{"formula": "Ti(10-11)/SrRuO3(010) interface", "xc": "r2SCAN+rVV10", "minimum distance across the interface d_min [Å]": 1.82}
{"formula": "Cmcm ScSi(010) on P63/mmc Zr2N2S(0001)", "xc": "r2SCAN+rVV10", "minimum distance across the interface d_min [Å]": 2.15, "interfacial dipole [eV]": -1.44}
{"formula": "Pd4Se(001)/orthorhombic BiVO4(010) interface", "xc": "r2SCAN+rVV10", "minimum distance across the interface d_min [Å]": 2.12, "interfacial dipole [eV]": -0.491}
{"formula": "TiN(100)/CuBSe2(110) interface", "xc": "r2SCAN+rVV10", "minimum distance across the interface d_min [Å]": 2.72, "interfacial dipole [eV]": -1.07}
{"formula": "Cmcm ZrSi(010) on P-3m1 CaCd2P2(0001)", "xc": "r2SCAN+rVV10", "minimum distance across the interface d_min [Å]": 2.30, "interfacial dipole [eV]": 0.789}
{"formula": "P63/mmc Zr3Al3C5(0001) on Pnma CaSnO3(010)", "xc": "r2SCAN+rVV10", "minimum distance across the interface d_min [Å]": 1.74, "interfacial dipole [eV]": -0.480}
{"formula": "monoclinic MoO2(10-1)/rhombohedral Ga2O3(01-12) interface", "xc": "r2SCAN+rVV10", "minimum distance across the interface d_min [Å]": 1.87, "interfacial dipole [eV]": 2.40}
{"formula": "P63/mmc Ta2GaC(0001) on P63/mmc WS2(0001)", "xc": "r2SCAN+rVV10", "minimum distance across the interface d_min [Å]": 2.50, "interfacial dipole [eV]": 0.432}
{"formula": "cubic TaN(100)/rhombohedral Al2O3(01-12) interface", "xc": "r2SCAN+rVV10", "minimum distance across the interface d_min [Å]": 1.96, "interfacial dipole [eV]": -0.750}
{"formula": "VN(100)/ThOS(001) interface", "xc": "r2SCAN+rVV10", "minimum distance across the interface d_min [Å]": 2.58, "interfacial dipole [eV]": -0.806}
{"formula": "AuSn4(010)/BP(100) interface", "xc": "r2SCAN+rVV10", "minimum distance across the interface d_min [Å]": 2.26, "interfacial dipole [eV]": -1.30}
{"formula": "SrIn2P2(0001)/GaAs(111)A interface, lattice match 2", "xc": "r2SCAN+rVV10", "minimum distance across the interface d_min [Å]": 2.66}
{"formula": "TaP(001)/Ag2O(100) interface", "xc": "r2SCAN+rVV10", "minimum distance across the interface d_min [Å]": 2.01, "interfacial dipole [eV]": 0.296}
{"formula": "Nb2GaC(0001)/HfO2(010) [Pbca] interface", "xc": "r2SCAN+rVV10", "minimum distance across the interface d_min [Å]": 2.10}
{"formula": "I41/amd Sn(110) on P6/mmm NbAu2(10-10)", "xc": "r2SCAN+rVV10", "minimum distance across the interface d_min [Å]": 2.67}
{"formula": "Ag(111)/RhF3(0001) interface, lattice match 2", "xc": "r2SCAN+rVV10", "minimum distance across the interface d_min [Å]": 2.30, "interfacial dipole [eV]": -2.70}
{"formula": "Au(111)/InNbO4(010) interface", "xc": "r2SCAN+rVV10", "minimum distance across the interface d_min [Å]": 2.47, "interfacial dipole [eV]": -0.0395}
{"formula": "Pt(111)/GaAsO4(0001) interface, lattice match 2", "xc": "r2SCAN+rVV10", "minimum distance across the interface d_min [Å]": 2.11, "interfacial dipole [eV]": -0.497}
{"formula": "cubic C(111)/Bi2Te2Se(0001) interface", "xc": "r2SCAN+rVV10", "minimum distance across the interface d_min [Å]": 2.40}
{"formula": "Tb(0001)/ThTe(111) interface", "xc": "r2SCAN+rVV10", "minimum distance across the interface d_min [Å]": 3.09, "contact potential difference [eV]": 0.544}
{"formula": "NbAs(101)/SrGa2Te4(110) interface, lattice match 2", "xc": "r2SCAN+rVV10", "minimum distance across the interface d_min [Å]": 2.75, "interfacial dipole [eV]": -0.933}
{"formula": "Yb3Si5(10-10)/hexagonal CdSe(10-10) interface", "xc": "r2SCAN+rVV10", "minimum distance across the interface d_min [Å]": 2.57, "interfacial dipole [eV]": -0.498}
{"formula": "Cmcm LaRh(001) on Pnma LaBO3(011)", "xc": "r2SCAN+rVV10", "minimum distance across the interface d_min [Å]": 2.16, "interfacial dipole [eV]": 1.95}
{"formula": "LuIr2(110)/rhombohedral LaAlO3(11-20) interface", "xc": "r2SCAN+rVV10", "minimum distance across the interface d_min [Å]": 2.15, "interfacial dipole [eV]": 0.265}